Calculated properties

Within LAK on r2SCAN geometries, a Ga atom (bonded to 4 O; 2.45 Å from the defect) at interstitial H (charge +1; as a hydroxyl; nearest metals Ga at 2.4 Å, In at 2.7 Å, Ga at 3.3 Å, Zn at 3.5 Å and Ga at 3.7 Å) in low-density amorphous InGaZnO4 (4.75 g/cm³) (remark: such values missed their lab check; a learned potential made the glass) is found to have a quadrupole coupling C_Q of ⁷¹Ga of 10.8 MHz.